Simulation summary

| formula | symmetry | case | method | remark | ΔE_sub [eV] |
|---|---|---|---|---|---|
| As2Se3 | C2/m | Ru substituting for As (6-fold site), 1 in 12 | TM | doubtful: it includes the strain energy of another functional's geometry | -0.10 |
| Mn2CoGe | F-43m | Re substituting for Ge, 1 in 8 | PBEsol | doubtful | 1.00 |
| CrB-type MnB | - | beryllium-on-manganese substitution, on 1 of 12 sublattice sites | r2SCAN+rVV10 | - | 1.59 |
| TaV2 Laves phase | Fd-3m | zinc-on-vanadium substitution, on 1 of 16 sublattice sites | r2SCAN | - | -0.12 |
| layered LiNbO2 | - | bromine-on-oxygen substitution, on 1 of 16 sublattice sites | PBEsol | - | 5.98 |
| HfTi5N6 | P4/mmm | oxygen-on-nitrogen substitution (site 3 of 4), on 1 of 24 sublattice sites | r2SCAN+rVV10 | - | -1.72 |
| Sr3In11 | C2/m | potassium-on-strontium substitution (12-fold site), on 1 of 6 sublattice sites | vdW-DF-cx | doubtful: it includes the strain energy of another functional's geometry | 1.05 |
| Sr2AuZn3 | Fmmm | Cd substituting for Zn (site 2 of 2), 1 in 18 | PET-OMat-S (machine-learned potential) | - | 0.00 |
| Ba2Mg4Sn3Sb | P-4m2 | Si substituting for Sb, 1 in 4 | PBEsol | - | 0.97 |
| BaPd2Al | R-3m | zinc-on-aluminum substitution, on 1 of 8 sublattice sites | vdW-DF3-opt2 | doubtful: it includes the strain energy of another functional's geometry | 0.59 |
| Mg3ZnO4 | P-43m | copper-on-zinc substitution, on 1 of 4 sublattice sites | r2SCAN | - | 2.87 |
| SnGe2Si9 | Cm | Bi substituting for Sn, 1 in 4 | r2SCAN+rVV10 | doubtful | 1.17 |
| Pd2CuAl4 | P4/mmm | tin-on-aluminum substitution, on 1 of 16 sublattice sites | HSE06 | doubtful: it includes the strain energy of another functional's geometry | 0.88 |
| HfSiC2 | P63mc | B substituting for Si (site 2 of 2), 1 in 12 | SevenNet-l3i5 (machine-learned potential) | - | 2.63 |
| ScInSe2 | R3m | arsenic-on-selenium substitution (site 1 of 2), on 1 of 26 sublattice sites | HSE06 | - | 1.79 |
| chalcopyrite CdSiSb2 | - | vanadium-on-silicon substitution, on 1 of 8 sublattice sites | SCAN+rVV10 | doubtful: it includes the strain energy of another functional's geometry | 0.67 |